Calculated properties

1. YbCuSi (P63/mmc), (0001) surface, ending in Yb over CuSi: r2SCAN workfunction 3.0 eV
2. BiInS$_2$(0001) (No. 166), terminated by half a layer of S, with Bi beneath: r2SCAN+rVV10 workfunction 5.7 eV
3. Co$_2$Ni$_7$(10$\bar{1}$0) (No. 162), terminated by 3 Ni, with CoNi$_2$ beneath: r2SCAN workfunction 4.4 eV
4. PrPdSn (P-62m), (11-21) surface, ending in PdSn over Pr: r2SCAN workfunction 4.0 eV
5. AgCu$_2$MnSe$_4$(1 1 0) (No. 121), terminated by half a layer of Cu, with Se beneath: r2SCAN workfunction 5.8 eV
6. post-perovskite CaRhO$_3$(0 0 1), O-terminated, with Rh beneath: r2SCAN workfunction 5.8 eV
7. Ca5Au3 (I4/mcm), (101) surface, ending in half a plane of Ca over Ca and Au: r2SCAN workfunction 2.8 eV
8. BeB$_{12}$C$_2$(10$\bar{1}$4) (No. 166), terminated by half a layer of Be, with 3 B beneath: r2SCAN workfunction 5.0 eV
9. YMgPd(0001) (No. 189), Mg$_3$Pd$_2$-terminated, with Y$_3$Pd beneath: r2SCAN workfunction 3.5 eV
10. AlB$_2$ (aluminum diboride) (No. 191), (10$\bar{1}$0) slab, terminated by half a layer of Al, with B beneath: r2SCAN workfunction 4.1 eV
11. ScMg$_2$Ag(1 1 1) (No. 216), terminated by half a layer of Mg, with Sc beneath: r2SCAN workfunction 3.3 eV
12. CsV$_2$OS$_2$(0 0 1) (No. 123), terminated by half a layer of Cs, with S beneath: r2SCAN (remark: The work function lies outside the usual range, so it may be wrong) workfunction 0.8 eV
13. PtSi$_3$P$_2$(0 1 4) (No. 1), PtSi$_3$P$_2$-terminated, with PtSi$_3$P$_2$ beneath: r2SCAN workfunction 4.9 eV
14. AlCr$_2$Se$_4$(1 1 1) (No. 227), Cr-terminated, with Al beneath: r2SCAN workfunction 3.8 eV
15. Hf$_4$CN$_3$(2 1 0) (No. 221), Hf$_2$N$_2$-terminated, with Hf$_2$CN beneath: r2SCAN workfunction 2.6 eV
16. MoFe2 Laves phase (P63/mmc), (10-11) surface, ending in half a plane of Fe over 2 Fe: r2SCAN workfunction 4.2 eV
17. PdAuBi$_2$(10$\bar{1}$1) (No. 164), Bi-terminated, with Au beneath: r2SCAN workfunction 4.3 eV
18. Zr$_{10}$Ga$_6$N(10$\bar{1}$1) (No. 162), terminated by Ga (out of ZrGa), with Zr, Zr (out of ZrGa) and ZrGa beneath: r2SCAN workfunction 3.7 eV
19. MoP$_2$ (molybdenum diphosphide) (No. 36), (0 2 1) slab, terminated by half a layer of P, with P and Mo beneath: r2SCAN workfunction 5.0 eV
20. SmOs2 (P63/mmc), (0001) surface, ending in Sm over 3 Os: r2SCAN workfunction 1.8 eV
21. LaPtSn(11$\bar{2}$1) (No. 189), PtSn-terminated, with La beneath: r2SCAN workfunction 3.9 eV
22. CoNi$_7$(10$\bar{1}$0) (No. 187), terminated by 2 Ni, with 2 Ni and 2 Ni beneath: r2SCAN workfunction 4.8 eV
23. TmCuSi(10$\bar{1}$0) (No. 194), terminated by half a layer of Tm, with CuSi beneath: r2SCAN workfunction 2.5 eV
24. YGe(2 1 0) (No. 62), Ge-terminated, with Y beneath: r2SCAN workfunction 3.8 eV
25. ScMn$_2$(0 0 1) (No. 63), Mn-terminated, with Sc beneath: r2SCAN workfunction 3.4 eV
26. Ta$_3$S$_5$(1 $\bar{1}$ 3) (No. 1), terminated by 3 S (out of 5 S), with TaS$_5$ beneath: r2SCAN workfunction 4.7 eV
27. MnBe$_2$(10$\bar{1}$1) (No. 194), terminated by half a layer of Be, with 2 Be beneath: r2SCAN workfunction 4.5 eV
28. Zr$_2$Sn(2 1 0) (No. 62), Sn-terminated, with 2 Zr beneath: r2SCAN workfunction 4.1 eV
29. Bi3S4 (C2/m), (40-1) surface, ending in half a plane of Bi over S: r2SCAN+rVV10 workfunction 4.2 eV
30. Zr$_3$Fe$_3$GaGe$_2$(11$\bar{2}$1) (No. 189), FeGa-terminated, with Zr beneath: r2SCAN workfunction 4.2 eV
31. perovskite LiNiH$_3$(1 1 0), LiNiH-terminated, with 2 H beneath: r2SCAN workfunction 4.1 eV
32. La$_5$RuPb$_3$(0001) (No. 193), La$_2$Ru-terminated, with La$_3$Pb$_3$ beneath: r2SCAN workfunction 2.3 eV